Simulation summary

[RPBE] rhombohedral LiSc₂Te₄ (R3̄m), (0001) surface: E_ads(H) from RPBE = 0.25 eV
[RPBE] monoclinic CoCu₄Ni₃V₄ (P2/m), (0 0 1) surface, slab: large: E_ads(H) from RPBE = -0.13 eV, E_ads(S) from RPBE = -0.88 eV
[RPBE] monoclinic Bi₁₅Ni₂₆S₁₆ (Pm), (0 0 1) surface (remark: relaxed again to an a axis 9% longer than its try's): E_ads(H) from RPBE = 0.03 eV
[RPBE] Zr3Te (I-4), (110) surface: E_ads(H) from RPBE = -0.73 eV, DFT-RPBE OH adsorption energy = -1.42 eV, E_ads(H) − E_ads(OH) (RPBE) = 0.69 eV
[RPBE] orthorhombic Ba₄O₅Ru (Immm), (0 0 1) surface, slab: large: E_ads(H) from RPBE = -0.05 eV, DFT-RPBE CO adsorption energy = -0.85 eV, E_ads(H) − E_ads(CO) (RPBE) = 0.81 eV
[RPBE] orthorhombic As₂BiGa₄Ge (Pmm2), (0 1 0) surface (remark: relaxed again to a volume 8% larger than its try's): E_ads(H) from RPBE = -0.40 eV, DFT-RPBE OH adsorption energy = -0.21 eV, E_ads(H) − E_ads(OH) (RPBE) = -0.19 eV
[RPBE] tetragonal Pd₉TaTi₆ (P4/mmm), (0 0 1) surface: E_ads(H) from RPBE = -0.16 eV
[RPBE] rhombohedral C₄Hf₅N (R3̄m), (101̄10) surface, slab: large: E_ads(H) from RPBE = -0.30 eV
[RPBE] orthorhombic Na₃O₆Sr₂Ta (Fddd), (1 0 3) surface: E_ads(H) from RPBE = 0.31 eV
[RPBE] NbMo2O6 (P42/mnm), (110) surface, slab: large: E_ads(H) from RPBE = -0.55 eV
[RPBE] hexagonal C₂TiW (P6₃/mmc), (101̄0) surface: E_ads(H) from RPBE = -0.68 eV
[RPBE] triclinic Bi₁₅Ni₂₇S₁₆ (P1), (0 0 1) surface: E_ads(H) from RPBE = -0.39 eV